Computed values

[rev-vdW-DF2] clean Ir(111), ordered monolayer of the phosphonic acid C11H25O4P (R-PO(OH)2 → RPO3H* + ½ H2, R = 11-hydroxyundecyl), areal density 5.24 nm⁻², 1-molecule supercell (remark: not checked against measurements): work function of the bare surface = 5.79 eV
[HISS] O_i defect in amorphous In-Ga-Zn oxide, cation ratio In:Ga:Zn = 1:2:1, at a site where it rests at charge 0 as a peroxide ion, with O bonded to In at 2.11 Å, Zn at 2.11 Å, and O bonded to Ga at 1.85 Å, In at 2.32 Å (remark: a learned potential made the glass; not checked against measurements, and a related check on crystals missed; a single hole may be bound too weakly; one site in one model): effective U parameter (correlation energy) = -0.36 eV
[BEEF-vdW on rev-vdW-DF2 geometries] unfunctionalized ZrN(100), ordered monolayer of the carboxylic acid C13H26O2 (R-COOH → RCOO* + ½ H2, R = dodecyl) (remark: this kind of calculation missed its lab check): most favourable monolayer density in terms of energy per molecule (of 3.18, 3.82 and 4.77) = 3.18 molecules/nm²
[r2SCAN+rVV10] (101)-oriented alpha-cristobalite SiO2 with 4.9 Q3 Si-OH surface sites per nm², band of the Si-O stretch of OH bonded to Hf and Si (one mode per cell) at the reacting site before the step O-HfCl3* + NH3 → O-HfCl2(NH2)* + HCl (earlier: HfCl4 binds at O-H and loses Cl as HCl), 1.6 nm² per periodic cell (remark: not checked against measurements; less sure, as it couples to atoms that were held): IR intensity per cell from the dynamic dipole normal to the surface = 40 km/mol
[RPBE//rev-vdW-DF2] AlH3* → AlH2* + H* on the Al-terminated D0₂₃ ZrAl3(110) surface (remark: this method puts whole depositions too far uphill): ΔEr (each adsorbed species calculated separately) = 0.17 eV
[DD-r2SCAN] bixbyite In2O3 [Ia-3], Te on O's site, net spin 1 μB at charge +3 and 0 μB at charge +2, in a metastable form at charge +2 (remark: it has rearranged away from the named sites; one charge is never the lowest (negative U); such values missed their lab check): Franck–Condon shift dFC in charge state +3, from the geometry of charge state +2 = 1.15 eV, Huang–Rhys factor in charge state +3, starting from the geometry of charge state +2 = 46, effective phonon frequency ħΩ for charge state +3 in the +3/+2 configuration coordinate diagram = 22 meV, Franck–Condon shift dFC in charge state +2, from the geometry of charge state +3 = 1.07 eV, Huang–Rhys factor in charge state +2, starting from the geometry of charge state +3 = 47, effective phonon frequency ħΩ for charge state +2 in the +3/+2 configuration coordinate diagram = 19 meV
[DFT (r2SCAN)] silicon dangling-bond site (two N and one O back-bonds) occupied by Sb, near the interface of a Si4O5N2 layer on Si(001), distance from interface 1 into the amorphous Si4O5N2: 4.1 Å (remark: one site in one model; shallow levels aren't counted): stable defect charge state q from VBM to CBM of Si = 0.00 e
[r2SCAN ΔSCF on r2SCAN+rVV10 geometries] aminated monoclinic HfO2(001), with 3.8 bridging NH2 and 3.8 bridging OH per nm², O atom (in HO2; bonded to O, and to Hf of the surface) of reacted O3 (split into HO2 (with H from the slab, on Hf) and H2NO (with NH2 from the slab, with no bond to the surface)), coverage 0.95 per nm² (remark: its lab check passed, but had no case like this; the surface is metastable, as it has a lower form; other products may be lower): O 1s core ionization energy (relative to the vacuum level of the surface with no adsorbate, calibrated using one experimental peak) = 536.96 eV, O 1s binding energy shift relative to the substrate peak = 2.25 eV, O 1s initial-state shift vs. the substrate line = 2.03 eV, final-state relaxation term in BE(O 1s) − BE(substrate O 1s) = 0.22 eV
[r2SCAN molecular dynamics] bare Si(111), with adatoms and rest atoms (2×2), one impact of a neutral 25 eV Ar atom, normal incidence, b = 1.28 Å and 1.35 Å to Si atoms at 1.3 Å and 1.8 Å below the top respectively, Ts = 0 K, depth counted from the highest atom of the host, positive below (remark: one trajectory, not a mean): projectile dNN (t = 1.2 fs) = 3.78 Å, projectile dNN (t = 7.1 fs) = 3.17 Å, projectile dNN (t = 13 fs) = 2.60 Å, projectile dNN (t = 19.2 fs) = 2.09 Å, projectile dNN (t = 25.9 fs) = 1.76 Å, projectile dNN (t = 27.4 fs) = 1.75 Å
[PBEsol on HSE06 geometries] rutile GeO2 [No. 136], Va(Ge)-As(Ge) pair, charge -2, spin 1/2, about C1 symmetry, nucleus: As with 6 O at 1.71 to 1.93 Å, part of the defect, 4.41 Å from the atom with the most spin (remark: the isotropic part lacks core polarization; in a test radical the isotropic part was over 25% off the all-electron value): ⁷⁵As isotropic hyperfine coupling constant a_iso = -3.46 MHz, ⁷⁵As anisotropic hyperfine constant b (A∥ = a + 2b) = 0.13 MHz
[r2SCAN ΔSCF on HSE06 geometries] HfO2-on-SiO2 dielectric stack on the (001) surface of silicon, O atom (bonded to 1 Si at 1.62 Å and 1 Al at 1.70 Å with an angle of 136°; bonded to the added Al; at the Si/SiO2 interface at the channel's upper face) at a Si dangling bond (backed by two Si and one O) with Al in place of the Si (charge 0; 0.7 Å into the Si from the Si/SiO2 interface at the channel's upper face) in a stack (remark: atoms' shifts narrowly missed their lab check; one small model of the interface): EB(O 1s) − mean EB(O 1s, interior of defect-free a-SiO2 on the upper channel face) = -1.63 eV
[HISS] single arsenic vacancy near the interface of fully strained In0.5Al0.5As on (001)-oriented In0.5Ga0.5As, at a depth of 8.1 Å in the In0.5Al0.5As from interface 2, with 2 Al + 2 In as nearest neighbors (remark: one site in one model; one charge is only metastable; the defect moves or rebonds away from this site; not converged with the cell's size; the same calculation in HSE06 missed its lab check): thermodynamic charge transition level ε(-1/-3) referenced to the In0.5Ga0.5As valence band maximum = 1.38 eV
[DFT-PBEsol] cubic Al3Sc [No. 221], randomly distributed P_Al substitutional defects, Al-site fraction 16%, overall site fraction 12.0/100: minimum interatomic distance r_min for P-P pairs = 3.00 Å, closest P···Sc contact = 2.58 Å, closest P···Al contact = 2.50 Å, minimum interatomic distance r_min for Sc-Sc pairs = 3.34 Å, closest Sc···Al contact = 2.77 Å, minimum interatomic distance r_min for Al-Al pairs = 2.72 Å
[RPBE//rev-vdW-DF2] reaction NiCp(NO)* → Ni(NO)* + (Cp)* on Al/Ni-terminated NiAl(110) precovered with 4.3 C2H5 per nm², slab cell with a surface area of 0.94 nm² (remark: the layer rearranges into a higher form than its reference, and a lower one may exist; a lower path may have been missed; only an estimate, as no saddle converged; the reactant is unbound in this method, so this means little): activation energy (Ea) relative to the adsorbed reactant state = 2.04 eV
[DD-r2SCAN] zinc-blende GaAs [No. 216], H(i)-Va(Ga) pair, ground-state structure at each charge state q: Ω_rel for q = -1 with EF at the valence-band maximum = -6.3 Å^3, relaxation volume in charge state -1 with the Fermi level at the conduction band minimum = -24.5 Å^3, minimum dE_f/dε over defect orientations for biaxial tensile strain in the (001) plane, q = -1, EF at the VBM = 12 meV/%, (dE_f/dε_∥)_max over orientations, (001) biaxial strain, tension positive, q = -1, EF = E_VBM = 45 meV/%, lowest slope of formation energy vs. tensile strain among defect orientations, uniaxial stress along [110], charge -1, Fermi level at the valence band maximum = -11 meV/%, maximum strain derivative of the defect formation energy over orientations, uniaxial tension along [110], charge state -1, Fermi level at the VBM = 37 meV/%
[DFT (r2SCAN)] ZrO2 in the monoclinic P21/c phase, Y substituting on 3.12% of cation sites and Cl on 1.56% of anion sites, fully relaxed Zr31YO63Cl supercell, one special quasi-random structure (remark: not checked against measurements): short lattice constant of the pseudocubic cell = 5.170 Å, intermediate pseudo-cubic cell parameter = 5.268 Å, longest pseudocubic lattice constant = 5.310 Å
[PBE0-D3(BJ)//ωB97X-D3(BJ)] the gas-phase oxidative addition Rh(EtCp) + HBr → RhH(EtCp)Br (remark: the same calculation in ωB97M-V missed its lab check on transition metals' reaction enthalpies): ΔH of reaction at 298 K = -225.8 kJ mol⁻¹
[LAK on r2SCAN geometries] Cd-doped GaAlAs2 (P-4m2, 3.12% of Ga sites substituted, 3.4×10²⁰ cm⁻³), chemically ordered alloy, periodic neutral impurities, r2SCAN lattice of the undoped host, spin-orbit coupling neglected (remark: the same calculation in HSE06 missed its lab check): computed Δ(EC − EV) of the pristine host with the same density p of jellium-compensated holes = 0.004 eV, increase in the absorption threshold energy on adding the same number of holes to the undoped host in jellium = 0.156 eV, conductivity effective mass of the undoped host with an equal hole concentration in jellium = 0.484 m₀, bare plasma energy of the undoped host with the same number of holes in jellium = 0.988 eV
[DFT (r2SCAN)] amorphous indium gallium zinc oxide with an atomic ratio of In:Ga:Zn = 1:1:2, O atom (bonded to 2 Ga and 1 Zn; 3.52 Å from the defect) at an O vacancy with one H 4.8 Å away (charge -1; as H on metal; the missing O was bonded to 1 In and 2 Zn; the metals nearest to the vacant site are In at 1.4 Å, Zn at 2.0 Å, Zn at 2.5 Å, Zn at 3.1 Å and Zn at 3.3 Å) (remark: such values missed their lab check; a learned potential made the glass; metals trap two of the electrons, and in HSE06 such forms are almost never as stable as charge +1): electric quadrupole coupling constant C_Q of the O-17 nucleus = 5.49 MHz, electric-field-gradient (EFG) asymmetry η = 0.86
[DFT (r2SCAN)] rhombohedral LaAlO3 [R-3c], interstitial Mo: Mo–O nearest-neighbour bond length for charge 0 = 2.12 Å, Mo–O nearest-neighbour bond length for charge -1 = 2.14 Å, Mo–O nearest-neighbour bond length for charge -2 = 2.21 Å
[transition-state theory on rev-vdW-DF2//r2SCAN+rVV10] germanium (100) surface in the 2×1 reconstruction with one hydrogen atom at each end of every dimer, etch step (*Ge)2GeF2 + HF(g) + HF(g) → (*Ge)GeF3 + *GeH + HF(g) (HF breaking the Ge-Ge back bond, with a second HF as the proton's relay; once the site has reacted with 1 HF), A_cell = 1.28 nm² (remark: r2SCAN+rVV10 missed its lab check on barriers; a lower path may exist): log10 of the rate constant in s⁻¹ for passage from the adsorbed state through the TS at 25 °C = -18.9, log10 of the rate constant in s⁻¹ for passage from the adsorbed state through the TS at 250 °C = -5.3, log10 of the rate constant in s⁻¹ for passage from the adsorbed state through the TS at 600 °C = 2.0
[ωB97X-D3(BJ)] the transition state of the gas-phase protolysis WCl4F2 + HF → WCl3F3 + HCl, singlet path: bond-breaking W···Cl distance = 2.72 Å, W–Cl Mayer BO (bond being broken) = 0.51, bond-breaking H···F distance = 1.22 Å, H–F Mayer BO (bond being broken) = 0.34, forming W–F bond length = 2.10 Å, W–F Mayer bond order (forming bond) = 0.54
[r2SCAN with HSE06 band edges] InAlP2 [P-4m2], interstitial Ag, with the pure elements as reservoirs (remark: a lower state may be missing; not checked against measurements): energy of defect formation with the Fermi level at the gap centre = 1.78 eV, stable charge state q at midgap EF = 1 e
[DFT (r2SCAN)] amorphous In-Ga-Zn oxide (In:Ga:Zn = 4:1:1), O atom (bonded to 2 In and 1 Ga; 3.20 Å from the defect) at interstitial H (charge -1; as a hydroxyl; nearest metals Ga at 2.4 Å, In at 2.7 Å, In at 2.7 Å, In at 2.9 Å and In at 3.1 Å) (remark: such values missed their lab check; a learned potential made the glass; metals trap two of the electrons, and in HSE06 such forms are almost never as stable as charge +1; includes a lasting rearrangement of the glass): electric quadrupole coupling constant C_Q of the O-17 nucleus = 5.35 MHz, electric-field-gradient (EFG) asymmetry η = 0.47